* Ti substituting for Cu at the Σ5 (210)[001] symmetric tilt grain boundary in fcc Cu, one Ti atom per 0.14 nm² of boundary, pulled along its normal at 0 K with the lateral lattice held, 30-site bicrystal 3.6 Å across at its narrowest with boundaries 12 Å apart: DFT (r2SCAN) (remark: not checked against measurements; too small to tell from the scatter between runs) segregation-induced change in ideal GB tensile strength relative to the clean GB -2.7 %